## C10H13ClN4O [Cc]
r2SCAN + SOC results
valence-band spin splitting: 0.00 meV
conduction-electron spin splitting: 0.00 meV

## KNa3F4 [Cmmm]
r2SCAN + SOC results
valence-band spin splitting: 0.00 meV
α (VB spin splitting): 0.00 eV Å
conduction-electron spin splitting: 0.00 meV
conduction-band spin-splitting coefficient α: 0.00 eV Å

## Ca2GaF7 [Pnma]
r2SCAN + SOC results
valence-band spin splitting: 0.00 meV
α (VB spin splitting): 0.00 eV Å
conduction-electron spin splitting: 0.00 meV
conduction-band spin-splitting coefficient α: 0.00 eV Å

## C3H10Cl2N2O4 [P-1]
r2SCAN + SOC results
valence-band spin splitting: 0.00 meV
α (VB spin splitting): 0.00 eV Å
conduction-electron spin splitting: 0.00 meV
conduction-band spin-splitting coefficient α: 0.00 eV Å

## Ag3VCl2F6 [C2/m]
r2SCAN + SOC results
valence-band spin splitting: 0.00 meV
α (VB spin splitting): 0.00 eV Å
conduction-electron spin splitting: 0.00 meV
conduction-band spin-splitting coefficient α: 0.00 eV Å

## AgBiSF2 [Cmcm]
r2SCAN + SOC results
valence-band spin splitting: 0.00 meV
α (VB spin splitting): 0.00 eV Å
conduction-electron spin splitting: 0.00 meV
conduction-band spin-splitting coefficient α: 0.00 eV Å

## RbTlTeSe4 [Cm]
r2SCAN + SOC results
valence-band spin splitting: 46 meV
conduction-electron spin splitting: 28 meV

## CaHgAl2Br8 [R-3]
r2SCAN + SOC results
valence-band spin splitting: 0.00 meV
α (VB spin splitting): 0.00 eV Å
conduction-electron spin splitting: 0.00 meV
conduction-band spin-splitting coefficient α: 0.00 eV Å

## C17H13F4NOS [P-1]
r2SCAN + SOC results
valence-band spin splitting: 0.00 meV
α (VB spin splitting): 0.00 eV Å
conduction-electron spin splitting: 0.00 meV
conduction-band spin-splitting coefficient α: 0.00 eV Å

## RbK2H3 [Immm]
r2SCAN + SOC results
valence-band spin splitting: 0.00 meV
α (VB spin splitting): 0.00 eV Å
conduction-electron spin splitting: 0.00 meV
conduction-band spin-splitting coefficient α: 0.00 eV Å

## CsK2BO3 [Pmmn]
r2SCAN + SOC results
valence-band spin splitting: 0.00 meV
α (VB spin splitting): 0.00 eV Å
conduction-electron spin splitting: 0.00 meV
conduction-band spin-splitting coefficient α: 0.00 eV Å

## K2Ce2S5 [Cmce]
r2SCAN + SOC results
valence-band spin splitting: 0.00 meV
α (VB spin splitting): 0.00 eV Å
conduction-electron spin splitting: 0.00 meV
conduction-band spin-splitting coefficient α: 0.00 eV Å